With r²SCAN, we obtain for Hf2CrNi [P4/mmm] an absorption cross section per unit volume of a small sphere in water from 400 to 700 nm of 15 μm²/μm³ and an absorption cross section per unit volume of a small sphere in water from 700 to 1350 nm of 5.5 μm²/μm³.
Calculations on tetragonal GeSn3 [P-4m2] with r²SCAN yield an absorption cross section per unit volume of a small sphere in water from 400 to 700 nm of 8.1 μm²/μm³ and an absorption cross section per unit volume of a small sphere in water from 700 to 1350 nm of 3.5 μm²/μm³.
With r²SCAN, we obtain for tetragonal GeIrLaP [P4/nmm] an absorption cross section per unit volume of a small sphere in water from 400 to 700 nm of 9.6 μm²/μm³ and an absorption cross section per unit volume of a small sphere in water from 700 to 1350 nm of 3.8 μm²/μm³.
Calculations on tetragonal Mg5SnZn2 [I4/mcm] with r²SCAN yield an absorption cross section per unit volume of a small sphere in water from 400 to 700 nm of 10 μm²/μm³ and an absorption cross section per unit volume of a small sphere in water from 700 to 1350 nm of 2.4 μm²/μm³.
Calculations on tetragonal In4Mg5Sn [P4/mmm] with r²SCAN yield an absorption cross section per unit volume of a small sphere in water from 400 to 700 nm of 6.0 μm²/μm³ and an absorption cross section per unit volume of a small sphere in water from 700 to 1350 nm of 2.8 μm²/μm³.
With r²SCAN, we obtain for hexagonal AuC2GaZr4 [P-6m2] an absorption cross section per unit volume of a small sphere in water from 400 to 700 nm of 15 μm²/μm³ and an absorption cross section per unit volume of a small sphere in water from 700 to 1350 nm of 6.8 μm²/μm³.
With r²SCAN, we obtain for tetragonal AlMnPt2 [P4/mmm] an absorption cross section per unit volume of a small sphere in water from 400 to 700 nm of 15 μm²/μm³ and an absorption cross section per unit volume of a small sphere in water from 700 to 1350 nm of 4.7 μm²/μm³.
Calculations on monoclinic IrRh3Sn4 [Pm] with r²SCAN yield an absorption cross section per unit volume of a small sphere in water from 400 to 700 nm of 18 μm²/μm³ and an absorption cross section per unit volume of a small sphere in water from 700 to 1350 nm of 4.9 μm²/μm³.